Computed values

compound & space group & method & result \\
\hline
RhLaSi$_{3}$ & I4mm, tetragonal & DFT (r2SCAN) & atomic volume 18.0 Å3/atom \\
TiAuTe$_{5}$ & Cmcm, orthorhombic & r2SCAN+rVV10 & spin polarization of the current (negative for minority spin) 0.0 %; root-mean-square Fermi speed ⟨v_F²⟩^(1/2) 7.96 10⁵ m/s; minimum plasma frequency over all directions 0.31 eV; ρλ 43.5 10⁻¹⁶ Ω m²; ρλ figure of merit along the optimum axis 20.2 10⁻¹⁶ Ω m²; max. plasma freq. 4.58 eV \\
TiBaO$_{2}$S & P4mm, tetragonal & DFT (r2SCAN) & atomic volume 18.2 Å3/atom \\
TiCuLi$_{3}$Se$_{4}$ & P$\bar{4}$2m, tetragonal & hybrid DFT (HSE06) & theoretical energy band gap 2.37 eV \\